{"formula": "wurtzite zinc(II) oxide", "case": "(Ag_Zn–N_O) defect complex, charge q = +2, electron spin 1, symmetry ≈ Cs", "xc": "HSE06 hybrid DFT", "integrated spin density summed over all Ag sites [electrons]": 0.14, "integrated spin density summed over all N sites [electrons]": 1.13, "integrated spin density summed over all O sites [electrons]": 0.62, "integrated spin density summed over all Zn sites [electrons]": 0.11}